Task: estimate the DFT-r2SCAN result for Ti10GaSb5 (space group I422).
Answer: minimum Ga–Sb interatomic distance 2.64 angstrom, minimum Ti–Ti interatomic distance 2.64 angstrom, minimum Ti–Sb interatomic distance 2.76 angstrom and minimum Ti–Ga interatomic distance 2.77 angstrom

Q: What does DFT-r2SCAN give for Sc$_{5}$Mg$_{4}$Zr (space group #123)?
A: The minimum Sc–Mg interatomic distance is 3.11 angstrom and the minimum Sc–Zr interatomic distance is 3.18 angstrom.

Task: estimate the r2SCAN+rVV10 result for Sn3Sb4 (space group R-3m).
Answer: minimum Sb–Sb interatomic distance 2.97 angstrom and minimum Sn–Sb interatomic distance 2.98 angstrom

Task: estimate the DFT-r2SCAN result for Ca$_{2}$AuP (space group #38).
Answer: minimum Au–P interatomic distance 2.79 angstrom, minimum Ca–P interatomic distance 3.00 angstrom and minimum Ca–Au interatomic distance 3.01 angstrom

Task: estimate the DFT-r2SCAN result for Mo2GeC (space group P63/mmc).
Answer: minimum Mo–C interatomic distance 2.13 angstrom and minimum Mo–Ge interatomic distance 2.69 angstrom

Q: What does r2SCAN+rVV10 give for IrHBr$_{4}$ (space group #15)?
A: The minimum H–Br interatomic distance is 1.71 angstrom and the minimum Ir–Br interatomic distance is 2.49 angstrom.

Q: What does DFT-r2SCAN give for Ba2In2O5 (space group P4/mmm)?
A: The minimum In–O interatomic distance is 2.06 angstrom and the minimum Ba–O interatomic distance is 2.77 angstrom.

Q: What does r2SCAN+rVV10 give for Cs₂AlCl₅ (space group P2₁/c)?
A: The minimum Al–Cl interatomic distance is 2.13 angstrom and the minimum Cs–Cl interatomic distance is 3.27 angstrom.